1. Li4H4SeSO10 (space group P1): DFT-PBE (remark: doubtful: it includes the strain energy of another functional's geometry) mixing enthalpy with respect to P21 Li$_{2}$H$_{2}$SeO$_{5}$ and P21 Li$_{2}$H$_{2}$SO$_{5}$ 0.620 meV atom⁻¹